Simulation summary

Calculations on Cu5ZrSc4 (P4/mmm, #123) with r2SCAN meta-GGA yield a nearest neighbours (Sc–Cu) of 2.79 Å and a nearest neighbours (Zr–Cu) of 2.84 Å.